| Compound | Space group | System | Theory | Remark | Result |
|---|---|---|---|---|---|
| Ca3Cu2Zn2Sb4 | P-3m1 | Ga substitutional on Zn, substitution level 1/6 | r²SCAN | - | density of electronic states g(E) within roughly 0.4 eV on either side of the Fermi level 0.157 states/eV per atom |
| CuAl3 | P-3m1 | In substituting for Al (site 5 of 7), 2.08% In | PBEsol | - | density of electronic states g(E) within roughly 0.4 eV on either side of the Fermi level 0.373 states/eV per atom |
| Ti2In | I4/mmm | - | LDA | - | density of electronic states g(E) within roughly 0.4 eV on either side of the Fermi level 1.014 states/eV per atom |
| Ir2Al8Ge | C2/m | - | HSE06 | - | density of electronic states g(E) within roughly 0.4 eV on either side of the Fermi level 0.204 states/eV per atom |
| TiNbZn6 | P4/mmm | - | HSE06 | - | density of electronic states g(E) within roughly 0.4 eV on either side of the Fermi level 0.437 states/eV per atom |
| Ta2Mo4C3 | C2/m | neutral Mo interstitial, 27-atom cell | PBEsol | - | density of electronic states g(E) within roughly 0.4 eV on either side of the Fermi level 0.487 states/eV per atom |
| MgRhZn | I4mm | Cd substitutional on Mg, substitution level 1/9 | v2-sregTM | - | density of electronic states g(E) within roughly 0.4 eV on either side of the Fermi level 0.292 states/eV per atom |
| Cr3PtAu4 | Cmmm | - | r²SCAN | not the ground state | density of electronic states g(E) within roughly 0.4 eV on either side of the Fermi level 0.735 states/eV per atom; spin polarisation of the electronic states near the Fermi level 62.32 %; Hill shear modulus 36.84 GPa; E_Hill 101.4 GPa; maximum local spin moment 3.892 μB; mixing energy relative to Cr3Pt5 and Cr3Au5 in the Cmmm structure 30.66 meV atom⁻¹ |
| PtNi3Si5 | P3m1 | neutral Ni vacancy (next to 4 Si), 36-atom supercell | r2SCAN-L | - | density of electronic states g(E) within roughly 0.4 eV on either side of the Fermi level 0.287 states/eV per atom |
| Pd6NiCu | P4/mmm | Fe substituting for Ni, 1 in 4 | SOGGA11 | - | density of electronic states g(E) within roughly 0.4 eV on either side of the Fermi level 1.340 states/eV per atom; spin polarisation of the electronic states near the Fermi level -22.61 %; net spin magnetization integrated over the cell 8.295 μB; maximum local spin moment 3.243 μB |
| TiPdGe | P31m | Ru substituting for Pd, 1 in 9 | rev-vdW-DF2 | doubtful: the average over energy may be far from the value at the Fermi level itself, and can even change the other way | density of electronic states g(E) within roughly 0.4 eV on either side of the Fermi level 0.661 states/eV per atom |
| Sc4Ni3PtPd4Zn2Cd2 | Fmm2 | - | PBEsol | - | density of electronic states g(E) within roughly 0.4 eV on either side of the Fermi level 0.498 states/eV per atom; mixing energy relative to Sc2Pt2Pd2ZnCd and Sc2Ni2Pd2ZnCd in the P-4m2 structure 2.548 meV atom⁻¹ |
| Ba2PtCu | R3m | Zr substitutional on Ba (site 1 of 2), substitution level 1/14 | vdW-DF3-opt1 | - | density of electronic states g(E) within roughly 0.4 eV on either side of the Fermi level 0.777 states/eV per atom |
| Fe4PtNi3 | P4/mmm | neutral Fe vacancy, 32-atom supercell | r²SCAN | - | density of electronic states g(E) within roughly 0.4 eV on either side of the Fermi level 0.646 states/eV per atom; spin polarisation of the electronic states near the Fermi level -56.63 %; net spin magnetization integrated over the cell 54.71 μB; maximum local spin moment 3.204 μB |
| Zr2Ge | P31m | neutral Ge vacancy (site 1 of 2), 27-atom supercell | HISS | - | density of electronic states g(E) within roughly 0.4 eV on either side of the Fermi level 0.495 states/eV per atom |
| V2MoB6 | P6/mmm | - | HSE06 | - | density of electronic states g(E) within roughly 0.4 eV on either side of the Fermi level 0.287 states/eV per atom |
| B1 InP | - | Hf substitutional on In, x_Hf = 6.25% | PBEsol | - | density of electronic states g(E) within roughly 0.4 eV on either side of the Fermi level 0.449 states/eV per atom |
| Ti4AuSiN2 | P-6m2 | Ge substituting for Si, 1 in 4 | LDA | - | density of electronic states g(E) within roughly 0.4 eV on either side of the Fermi level 0.533 states/eV per atom |
| WMn2 | P63/mmc | - | r2SCAN+SOC | - | density of electronic states g(E) within roughly 0.4 eV on either side of the Fermi level 1.177 states/eV per atom |
| Ce2Si7 | Cmmm | Ga substitutional on Si (4-fold site), substitution level 1/28 | PBEsol | - | density of electronic states g(E) within roughly 0.4 eV on either side of the Fermi level 1.028 states/eV per atom |
| W4C3 | I4/mmm | P substitutional on C (site 2 of 2), substitution level 1/15 | r2SCAN+SOC | - | density of electronic states g(E) within roughly 0.4 eV on either side of the Fermi level 0.411 states/eV per atom |
| CdI2-type ZrTe2 | - | Au substitutional on Zr, substitution level 1/9 | r2SCAN+rVV10 | - | density of electronic states g(E) within roughly 0.4 eV on either side of the Fermi level 0.290 states/eV per atom |
| Cr2Hf2WC5 | R-3m | - | r²SCAN | - | density of electronic states g(E) within roughly 0.4 eV on either side of the Fermi level 0.304 states/eV per atom; spin polarisation of the electronic states near the Fermi level 36.93 %; maximum local spin moment 2.264 μB |
| La2RhZn3 | Pmm2 | Pt substitutional on Rh, substitution level 1/4 | r2SCAN+rVV10 | - | density of electronic states g(E) within roughly 0.4 eV on either side of the Fermi level 0.703 states/eV per atom |